First-principles data

Crystal, Case, Method, Remark, Isotropic ¹⁷O hyperfine coupling a [MHz], Axial ¹⁷O hyperfine coupling b (A∥ = a + 2b) [MHz]
monoclinic HfO2, "N_i–H_i complex, charge -1, spin 1/2, about C1 symmetry, nucleus: O with 1 N at 2.06 Å, 3 Hf at 2.09 to 2.15 Å and 1 H at 2.26 Å, 2.06 Å from the atom with the most spin", r2SCAN on HSE06 geometries, this charge is never the stable one; in a test radical the isotropic part was over 25% off the all-electron value, -72.2, -56.9
low quartz (O2Si), "F_i–Al_Si complex, charge -1, spin 1/2, about C1 symmetry, nucleus: O with 1 Si at 1.70 Å and 1 Al at 1.83 Å, with the most spin", r2SCAN on HSE06 geometries, in a test radical the isotropic part was over 25% off the all-electron value, -85.9, -113